Simulation summary

Compound  Space group  System  Functional  Result
Co$_5$AlO$_8$  R$\bar{3}$m, #166  -  HSE06  calculated E$_g$^dir 3.43 eV
HfTi$_5$C$_5$  C2/m, #12  -  r2SCAN  hafnium 5d occupation number per atom 3.0; titanium 3d occupation number per atom 2.7; centre of gravity of the occupied Ti 3d states with respect to the Fermi energy -2.66 eV; carbon 2p occupation number per atom 3.4; centre of gravity of the occupied C 2p states with respect to the Fermi energy -3.17 eV
NiCu2Al2  C2/c  -  r2SCAN  ω$_p$ 5.96 eV; v$_F$,rms 7.04 ×10⁵ m/s; resistivity–mean free path product (ρλ) 10.4 ×10⁻¹⁶ Ω m²; smallest principal plasma frequency 5.19 eV; max. plasma freq. 7.01 eV; best-axis ρλ 8.28 ×10⁻¹⁶ Ω m²
Ca$_6$N$_3$I$_2$Cl  P$\bar{3}$m1, #164  -  r2SCAN  magnitude of the Cl quadrupole coupling constant 3.23 MHz; highest Cl NQR frequency 1.62 MHz
Y$_4$GaSb  C2/c, #15  -  r2SCAN  mean Bader effective charge Q$_B$ of Y 1.14 e; mean Bader effective charge Q$_B$ of Ga -2.28 e; mean Bader effective charge Q$_B$ of Sb -2.28 e
BaSrRhCu  R3m, #160  -  r²SCAN+rVV10  real part ε$_1$ of the complex permittivity for 633 nm light 0.90; Im(ε) at 633 nm 14
Ag$_2$Cu(SeO$_3$)$_2$  C2/m, #12  -  r²SCAN+U+rVV10  mean Bader effective charge Q$_B$ of Ag 0.69 e; mean Bader effective charge Q$_B$ of Cu 1.22 e; mean Bader effective charge Q$_B$ of Se 2.03 e; mean Bader effective charge Q$_B$ of O -1.11 e
Ag$_7$TaS$_6$  Cm, #8  -  r2SCAN  principal component of the electric field gradient at the tantalum site -10.9 ×10²¹ V/m²; EFG asymmetry parameter η at the Ta site 0.86; magnitude of the Ta quadrupole coupling constant 836 MHz; highest Ta NQR frequency 165 MHz
SrZn$_3$Sb$_3$  P6$_3$/m, #176  Mössbauer hyperfine parameters of 121Sb  r²SCAN+rVV10  δ(Sb) relative to InSb 0.50 mm/s; Sb quadrupole interaction eQV_zz -3.76 mm/s; principal component of the electric field gradient at the antimony site 8.57 ×10²¹ V/m²; EFG asymmetry parameter η at the Sb site 0.30
tetragonal Tl2PdI4  P4/mmm  -  r²SCAN+rVV10  m$_e$* 0.53 m0
Mg2InAl  P4/mmm  -  r2SCAN  volume-normalised absorption cross-section of a small spherical particle in water over 400–700 nm 4.7 μm²/μm³; volume-normalised absorption cross-section of a small spherical particle in water over 700–1350 nm 2.8 μm²/μm³
Ca$_4$Bi$_2$S  I4$_1$/acd, #142  -  r²SCAN+rVV10  mean Bader effective charge Q$_B$ of Ca 1.42 e; mean Bader effective charge Q$_B$ of Bi -2.04 e; mean Bader effective charge Q$_B$ of S -1.60 e